First-principles data

W₅Nb₂ [C2/m, no. 12] by GGA-PBEsol → near-Fermi-level density of states (DOS, window half-width ≈ 0.2 eV) 0.422 states/eV per atom